{"formula": "CH3-capped (101) facet of SiO2 in the α-cristobalite phase with 4.9 Si–CH3 bonds per nm²", "case": "O atom (bonded to C and Si of the surface) of reacted atomic O (turned into CH3O (with CH3 from the slab, on Si)), coverage 0.61 per nm²", "xc": "HSE06 ΔSCF on r2SCAN+rVV10 geometries", "remark": "not checked against measurements; other products may be lower", "shift in O 1s core ionisation energy relative to oxygen attached to 2 H in H2O gas [eV]": -2.64}
{"formula": "amorphous InGaZnO4 of low density (5.24 g/cm³)", "case": "O atom (neighbours Zn at 1.81 Å (which has 3 O), Ga at 1.84 Å (4 O), In at 2.07 Å (4 O); 2.31 Å from the defect) at an O vacancy (charge +2; the missing O was bonded to 2 In and 2 Zn; nearest metals In at 2.4 Å, Zn at 2.4 Å, Zn at 2.5 Å, In at 2.7 Å and Ga at 3.4 Å)", "xc": "r2SCAN ΔSCF", "remark": "not checked against measurements; a learned potential made the glass; without the cell's charged background, about 0.2 eV higher per unit of positive charge", "O 1s binding energy relative to the average for oxygen in the defect-free film [eV]": 0.92}
{"formula": "m-HfO2", "case": "Hf self-interstitial (Hf_i), charge 0, atom: O with 4 Hf at 2.10 to 2.19 Å, 2.1 Å from the defect", "xc": "r2SCAN ΔSCF", "remark": "such values missed their lab check", "oxygen 1s core-electron binding energy minus its value at the same site in the defect-free lattice [eV]": 0.42, "O 1s core-level shift with respect to the site-averaged pristine bulk value [eV]": 0.18, "initial-state component of the oxygen 1s XPS chemical shift, referenced to the same crystallographic site in the defect-free host [eV]": 0.56, "ΔE_B(O 1s) due to final-state effects (vs. the same site in the pristine host) [eV]": -0.14}
{"formula": "a-ZrO2/a-Al2O3 stack", "case": "O atom (bonded to 2 Al at 1.81 to 1.88 Å and 1 Zr at 2.22 Å; 4.4 Å from the defect's centre; 1.5 Å into the amorphous Al2O3 from the interface) at an O vacancy (charge +2; 0.6 Å into the amorphous ZrO2 from the interface) in a stack", "xc": "r2SCAN ΔSCF on HSE06 geometries", "remark": "atoms' shifts narrowly missed their lab check; one small model of the interface; includes a wider rearrangement of the stack", "change in the same atom's O 1s binding energy on introducing the defect [eV]": 0.66}
{"formula": "a-In–Ga–Zn–O with cation ratio In:Ga:Zn = 2:1:1", "case": "O atom (of a hydroxyl; neighbours In at 2.24 Å (which has 6 O), In at 2.39 Å (5 O), In at 2.44 Å (6 O); H at 0.993 Å; 0.99 Å from the defect) at interstitial H (charge -1; as a hydroxyl; nearest metals In at 2.5 Å, In at 2.7 Å, Zn at 2.8 Å, Zn at 2.8 Å and In at 2.9 Å)", "xc": "LAK ΔSCF on r2SCAN geometries", "remark": "a learned potential made the glass; the structure isn't a minimum in HSE06; metals trap two of the electrons, and in HSE06 such forms are almost never as stable as charge +1; includes a lasting rearrangement of the glass; without the cell's charged background, about 0.2 eV higher per unit of positive charge", "O 1s binding energy relative to the average for oxygen in the defect-free film [eV]": 1.35}
{"formula": "a-In–Ga–Zn–O with cation ratio In:Ga:Zn = 4:2:3", "case": "O atom (neighbours In at 2.07 Å (which has 5 O), In at 2.09 Å (4 O), In at 2.20 Å (6 O); 2.55 Å from the defect) at an O vacancy holding one H (charge +1; as H on metal; the missing O was bonded to 3 In; nearest metals In at 2.1 Å, In at 2.2 Å, In at 2.4 Å, In at 3.1 Å and In at 3.2 Å)", "xc": "r2SCAN ΔSCF", "remark": "not checked against measurements; a learned potential made the glass; without the cell's charged background, about 0.2 eV higher per unit of positive charge", "O 1s binding energy relative to the average for oxygen in the defect-free film [eV]": -0.14}
{"formula": "amorphous Ga-Zn-O with Ga:Zn = 1:2", "case": "O atom (neighbours Zn at 1.87 Å (which has 4 O), Zn at 1.88 Å (4 O), Zn at 1.93 Å (4 O); 2.84 Å from the defect) at an O vacancy holding one H (charge -1; as H on metal; the missing O was bonded to 4 Zn; nearest metals Zn at 1.6 Å, Zn at 1.8 Å, Zn at 1.9 Å, Zn at 2.1 Å and Zn at 2.9 Å)", "xc": "r2SCAN ΔSCF", "remark": "not checked against measurements; a learned potential made the glass; it may ionize in a larger cell; metals trap two of the electrons, and in HSE06 such forms are almost never as stable as charge +1; without the cell's charged background, about 0.2 eV higher per unit of positive charge", "O 1s binding energy relative to the average for oxygen in the defect-free film [eV]": -0.80}
{"formula": "Si4O5N2 on (001)-oriented Si", "case": "O atom (bonded to 2 Si at 1.62 to 1.66 Å with an angle of 121°; 3.3 Å from the defect's centre; 1.8 Å into the Si from the interface) at a Si dangling bond (backed by three Si, a model of the Pb1 centre) (charge +1; 1.4 Å into the Si from the interface) in a stack", "xc": "r2SCAN ΔSCF on HSE06 geometries", "remark": "atoms' shifts narrowly missed their lab check; one small model of the interface", "change in the same atom's O 1s binding energy on introducing the defect [eV]": 0.44}
{"formula": "amorphous Al2O3 on amorphous SiO2", "case": "O atom (bonded to 4 Al at 1.75 to 2.28 Å; 2.1 Å from the defect's centre; 5.5 Å into the amorphous Al2O3 from the interface) at an O vacancy (charge +2; 4.4 Å into the amorphous Al2O3 from the interface) in a stack", "xc": "PBEsol ΔSCF on HSE06 geometries", "remark": "atoms' shifts narrowly missed their lab check; one small model of the interface; includes a wider rearrangement of the stack; not converged with the cell's size", "change in the same atom's O 1s binding energy on introducing the defect [eV]": 1.01, "O 1s core-level shift in the initial-state approximation, with respect to the same atom in the absence of the defect [eV]": 1.41}
{"formula": "a-In–Ga–Zn–O with cation ratio In:Ga:Zn = 1:3:2", "case": "O atom (neighbours Ga at 1.83 Å (which has 4 O), Ga at 1.89 Å (4 O), Zn at 2.01 Å (4 O)), defect-free, quenched sample 4", "xc": "HSE06 ΔSCF on r2SCAN geometries", "remark": "not checked against measurements; a learned potential made the glass", "O 1s binding energy relative to the average for oxygen in the defect-free film [eV]": 0.15}
{"formula": "HfO2 (amorphous) between the (110) faces of two tungsten electrodes", "case": "O atom (bonded to 2 Hf at 1.88 to 2.03 Å with an angle of 114°; 3.6 Å into the amorphous HfO2 from the electrode's outer plane) in a stack", "xc": "r2SCAN ΔSCF", "remark": "atoms' shifts narrowly missed their lab check; one small model of the interface; the stack has a lower, rebuilt form; the shift's zero is unsure by a few tenths of an eV", "ΔBE(O 1s) vs. the mean in amorphous HfO2 at 3–5.5 Å from the metal [eV]": -0.26}
{"formula": "a-In–Ga–Zn–O with cation ratio In:Ga:Zn = 2:2:1", "case": "O atom (of a hydroxyl; neighbours In at 2.09 Å (which has 5 O), In at 2.28 Å (6 O); H at 0.977 Å; 0.98 Å from the defect) at interstitial H (charge +1; as a hydroxyl; nearest metals In at 2.4 Å, In at 2.6 Å, Ga at 2.7 Å, In at 3.1 Å and In at 3.3 Å)", "xc": "LAK ΔSCF on r2SCAN geometries", "remark": "a learned potential made the glass; includes a lasting rearrangement of the glass; without the cell's charged background, about 0.2 eV higher per unit of positive charge", "O 1s binding energy relative to the average for oxygen in the defect-free film [eV]": 1.12}
{"formula": "bare monoclinic-phase ZrO2 (-111) substrate", "case": "O atom (bonded to Mo, and to Zr of the surface) of intact adsorbed MoO2Cl2, coverage 0.75 per nm²", "xc": "PBEsol ΔSCF on r2SCAN+rVV10 geometries", "remark": "not checked against measurements; at best metastable, as a reacted form is lower", "E_B(O 1s) − E_B(O 1s, O bonded to Mo in MoO2Cl2 gas) [eV]": -2.59}
{"formula": "SiO2 on strained Si0.75Ge0.25(110) lattice-matched in plane to Si", "case": "O atom (bonded to 2 Si at 1.62 to 1.63 Å with an angle of 145°; 5.5 Å into the amorphous SiO2 from the interface) in a stack", "xc": "HSE06 ΔSCF", "remark": "atoms' shifts narrowly missed their lab check; one small model of the interface", "core-level shift (CLS) of O 1s from its mean binding energy at interior sites of the amorphous SiO2 [eV]": 0.14}
{"formula": "Si(001)–SiO2 interface model 2", "case": "O atom (bonded to 2 Si at 1.61 to 1.62 Å with an angle of 136°; 2.1 Å from the defect's centre; 0.3 Å into the Si from the interface) at a regular Si-Si bond with added Cl (charge +1; 1.5 Å into the Si from the interface) in a stack", "xc": "PBEsol ΔSCF on HSE06 geometries", "remark": "atoms' shifts narrowly missed their lab check; one small model of the interface; the named bond stays whole, and another breaks; includes this model's interface dipole", "O 1s core-electron binding energy shift (ΔCEBE), zeroed at the interior average of the amorphous SiO2 film without the defect [eV]": -0.32, "O 1s initial-state shift with respect to the average binding energy in the interior of the amorphous SiO2 without the defect [eV]": 0.65, "screening contribution to the O 1s binding-energy shift with respect to the average inside the a-SiO2 without the defect [eV]": -0.97}
{"formula": "Al2O3/SiO2 on Si(001)", "case": "O atom (bonded to 1 Si at 1.65 Å and 2 Al at 1.79 to 2.00 Å; 0.1 Å into the amorphous Al2O3 from the SiO2/Al2O3 interface nearest the channel's upper face) in a stack", "xc": "HSE06 ΔSCF", "remark": "atoms' shifts narrowly missed their lab check; one small model of the interface; includes this model's interface dipole", "O 1s CLS (ref. mean BE inside a-SiO2 on the upper channel surface) [eV]": 0.51}
{"formula": "a-Al2O3/a-InGa3Zn2O8 stack", "case": "O atom (bonded to 3 Al at 1.74 to 1.99 Å; 2.5 Å from the defect's centre; 5.3 Å into the amorphous Al2O3 from the interface) at an O vacancy (charge +2; 5.2 Å into the amorphous Al2O3 from the interface) in a stack", "xc": "HSE06 ΔSCF", "remark": "atoms' shifts narrowly missed their lab check; one small model of the interface", "change in the same atom's O 1s binding energy on introducing the defect [eV]": 0.98}
{"formula": "β-Si3N4(0001) (6.0 NH2/nm², 6.0 NH/nm²)", "case": "O atom (in C3H9AlNO; bonded to C and Al; accepting 2 H bonds from N) of the adsorbed product of the step N-AlMe(OiPr)* + NH3 → N-Al(NH2)(OiPr)* + CH4 (earlier: AlMe2(OiPr) monomer binds at N-H and loses Me as CH4), coverage 0.67 per nm²", "xc": "PBEsol ΔSCF on r2SCAN+rVV10 geometries", "remark": "not checked against measurements; the product may have lower forms", "shift in oxygen 1s binding energy from that of oxygen bonded to carbon and aluminum in dimethylaluminium isopropoxide vapour [eV]": -1.94}
{"formula": "amorphous Al2O3 on amorphous InGaZn4O7", "case": "O atom (bonded to 1 Al at 1.84 Å, 1 Zn at 2.04 Å and 2 In at 2.23 to 2.49 Å; 3.9 Å from the defect's centre; 0.2 Å into the amorphous InGaZn4O7 from the interface) at an O vacancy with added 2 F (charge 0; 0.9 Å into the amorphous Al2O3 from the interface) in a stack", "xc": "PBEsol ΔSCF on HSE06 geometries", "remark": "atoms' shifts narrowly missed their lab check; one small model of the interface", "change in the same atom's O 1s binding energy on introducing the defect [eV]": 0.19, "O 1s core-level shift in the initial-state approximation, with respect to the same atom in the absence of the defect [eV]": 0.29, "O 1s ΔBE, final-state part (with defect minus without, same atom) [eV]": -0.10}
{"formula": "model 2 of the amorphous SiO2/amorphous InGaZnO4 heterostructure", "case": "O atom (bonded to 1 H at 0.99 Å, 1 Zn at 1.94 Å and 2 In at 2.15 to 2.35 Å; bonded to the added H; 4.8 Å into the amorphous InGaZnO4 from the interface) at Mg on Ga's site with added H (charge 0; 4.3 Å into the amorphous InGaZnO4 from the interface) in a stack", "xc": "r2SCAN ΔSCF on HSE06 geometries", "remark": "atoms' shifts narrowly missed their lab check; one small model of the interface", "O 1s core-electron binding energy shift (ΔCEBE), zeroed at the interior average of the amorphous InGaZnO4 film without the defect [eV]": 1.82}
{"formula": "wurtzite ZnO", "sg": "P63mc", "case": "interstitial Zn, charge +2, atom: O with 5 Zn at 2.03 to 2.14 Å, 2.0 Å from the defect", "xc": "HSE06 ΔSCF on r2SCAN geometries", "remark": "such values missed their lab check", "ΔE_B(O 1s) relative to the perfect crystal [eV]": 1.19}
{"formula": "monoclinic HfO2(001) slab supported on non-crystalline SiO2", "case": "O atom (bonded to 1 Si at 1.65 Å and 2 Hf at 2.11 to 2.27 Å; 2.4 Å from the defect's centre; 0.1 Å into the amorphous SiO2 from the interface) at an O vacancy (charge 0; 0.5 Å into the monoclinic HfO2 from the interface) in a stack", "xc": "r2SCAN ΔSCF on HSE06 geometries", "remark": "atoms' shifts narrowly missed their lab check; one small model of the interface; includes this model's interface dipole", "O 1s XPS chemical shift from the mean line inside the monoclinic HfO2 layer of the defect-free stack [eV]": 0.93}
{"formula": "bare, unpassivated (0001) surface of the α polymorph of Al2O3", "case": "O atom (in C5HF6O2; bonded to C, and to Al of the surface; one of 2 alike) of reacted hexafluoroacetylacetone (enol) (split into C5HF6O2 (on Al) and H (on O)), coverage 0.73 per nm²", "xc": "PBEsol ΔSCF on r2SCAN+rVV10 geometries", "remark": "not checked against measurements; other products may be lower; less sure, as electrons probably drifted into a level that the hole pulls down", "core-level O 1s binding-energy shift (relative to O bonded to C in gaseous Hhfac) [eV]": -0.48}
{"formula": "amorphous In-Ga-Zn oxide (In:Ga:Zn = 2:1:2)", "case": "O atom (neighbours Zn at 1.98 Å (which has 4 O), Zn at 2.07 Å (4 O), In at 2.16 Å (6 O), In at 2.18 Å (6 O); 2.74 Å from the defect) at an O vacancy holding one H (charge +1; as H on metal; the missing O was bonded to 2 Ga and 1 Zn; nearest metals Ga at 1.8 Å, Zn at 2.1 Å, Ga at 2.3 Å, Zn at 2.9 Å and In at 3.2 Å)", "xc": "r2SCAN ΔSCF", "remark": "not checked against measurements; a learned potential made the glass; without the cell's charged background, about 0.2 eV higher per unit of positive charge", "O 1s binding energy relative to the average for oxygen in the defect-free film [eV]": -0.25}
{"formula": "amorphous In-Ga oxide (In:Ga = 1:5)", "case": "O atom (of a hydroxyl; neighbours Ga at 1.94 Å (which has 5 O), Ga at 2.16 Å (5 O); H at 0.978 Å; 0.98 Å from the defect) at interstitial H (charge -1; as a hydroxyl; nearest metals Ga at 2.6 Å, Ga at 2.6 Å, Ga at 2.7 Å, Ga at 2.8 Å and Ga at 2.8 Å)", "xc": "HSE06 ΔSCF on r2SCAN geometries", "remark": "a learned potential made the glass; metals trap two of the electrons, and in HSE06 such forms are almost never as stable as charge +1; includes a lasting rearrangement of the glass; without the cell's charged background, about 0.2 eV higher per unit of positive charge", "O 1s binding energy relative to the average for oxygen in the defect-free film [eV]": 0.26}
{"formula": "amorphous In-Ga-O with In:Ga = 1:1", "case": "O atom (neighbours Ga at 1.82 Å (which has 4 O), Ga at 1.90 Å (4 O), In at 2.25 Å (5 O), In at 2.56 Å (7 O); 2.57 Å from the defect) at an O vacancy (charge +2; the missing O was bonded to 2 In and 1 Ga; nearest metals Ga at 2.5 Å, In at 2.5 Å, In at 2.6 Å, Ga at 2.7 Å and In at 3.4 Å)", "xc": "LAK ΔSCF on r2SCAN geometries", "remark": "not checked against measurements; a learned potential made the glass; without the cell's charged background, about 0.2 eV higher per unit of positive charge", "O 1s binding energy relative to the average for oxygen in the defect-free film [eV]": 0.95}
{"formula": "hexagonal La2O3", "sg": "P-3m1, trigonal", "case": "vacancy-Si pair (V_La–Si_La), charge -2, atom: O with 3 La at 2.28 to 2.31 Å, 2.5 Å from the defect", "xc": "HSE06 ΔSCF on r2SCAN geometries", "remark": "such values missed their lab check", "oxygen 1s core-electron binding energy minus its value at the same site in the defect-free lattice [eV]": -0.65, "O 1s core-level shift with respect to the site-averaged pristine bulk value [eV]": -0.51}
{"formula": "Al-doped HfO2/SiO2 gate stack on Si(001)", "case": "O atom (bonded to 2 Si at 1.62 to 1.63 Å with an angle of 143°; 3.3 Å from the defect's centre; 1.0 Å into the amorphous SiO2 from the Si/SiO2 interface at the channel's lower face) at a Si dangling bond (backed by three Si) (charge +1; 1.0 Å into the Si from the Si/SiO2 interface at the channel's lower face) in a stack", "xc": "r2SCAN ΔSCF on HSE06 geometries", "remark": "atoms' shifts narrowly missed their lab check; one small model of the interface; a final state kept from drawing electrons into an empty level", "change in the same atom's O 1s binding energy on introducing the defect [eV]": -0.05}
{"formula": "a-In–Ga–Zn–O with cation ratio In:Ga:Zn = 1:1:2", "case": "O atom (neighbours Zn at 2.00 Å (which has 4 O), In at 2.17 Å (5 O), In at 2.27 Å (5 O), In at 2.28 Å (5 O); 2.82 Å from the defect) at an O vacancy (charge +2; the missing O was bonded to 1 In, 1 Ga and 2 Zn; nearest metals Zn at 1.8 Å, In at 2.3 Å, Zn at 2.5 Å, Zn at 3.0 Å and Ga at 3.1 Å)", "xc": "HSE06 ΔSCF on r2SCAN geometries", "remark": "not checked against measurements; a learned potential made the glass; includes a lasting rearrangement of the glass; without the cell's charged background, about 0.2 eV higher per unit of positive charge", "O 1s binding energy relative to the average for oxygen in the defect-free film [eV]": -0.39}
{"formula": "TiN(001)–monoclinic HfO2(010)–TiN(001) sandwich structure", "case": "O atom (bonded to 3 Hf at 2.07 to 2.16 Å; 2.0 Å from the defect's centre; 3.6 Å into the monoclinic HfO2(010) from the electrode's outer plane) at an O vacancy (2.0 Å into the monoclinic HfO2(010) from the electrode's outer plane) in a stack", "xc": "PBEsol ΔSCF on r2SCAN geometries", "remark": "atoms' shifts narrowly missed their lab check; one small model of the interface; the stack has a lower, rebuilt form; the shift's zero is unsure by a few tenths of an eV", "O 1s binding energy shift referenced to the average in defect-free monoclinic HfO2(010) at 3–5.5 Å from the metal [eV]": -0.25, "frozen-orbital (initial-state) contribution to the O 1s BE shift relative to the mean line of defect-free monoclinic HfO2(010) at 3–5.5 Å from the metal [eV]": -0.01, "final-state part of the O 1s CLS vs. the mean line in pristine m-HfO2(010) at 3–5.5 Å from the metal [eV]": -0.24}
{"formula": "a-In–Ga–Zn–O with cation ratio In:Ga:Zn = 3:1:2", "case": "O atom (neighbours Ga at 1.90 Å (which has 4 O), Zn at 2.11 Å (4 O), In at 2.25 Å (5 O), In at 2.26 Å (6 O); 2.52 Å from the defect) at an O vacancy holding one H (charge -1; as H on metal; the missing O was bonded to 2 In, 1 Ga and 1 Zn; nearest metals Zn at 1.9 Å, Ga at 2.0 Å, In at 2.1 Å, In at 2.4 Å and Ga at 3.4 Å)", "xc": "r2SCAN ΔSCF", "remark": "not checked against measurements; a learned potential made the glass; it may ionize in a larger cell; metals trap two of the electrons, and in HSE06 such forms are almost never as stable as charge +1; without the cell's charged background, about 0.2 eV higher per unit of positive charge", "O 1s binding energy relative to the average for oxygen in the defect-free film [eV]": 0.68}